Computed values

Formula  Case  Theory  Ru 4d character of the added electron's orbital in the geometry-optimised anion [%]  Ru 5s character of the added electron's orbital in the geometry-optimised anion [%]  Root-mean-square radius of the excess electron's orbital at the optimized anion geometry [angstrom]
gaseous RuHF2  name: difluorohydridoruthenium  ωB97M-V//ωB97X-D3(BJ)  74  21  1.4
gaseous RuCl(OH)  name: chloro(hydroxo)ruthenium  ωB97M-V//ωB97X-D3(BJ)  49  45  1.7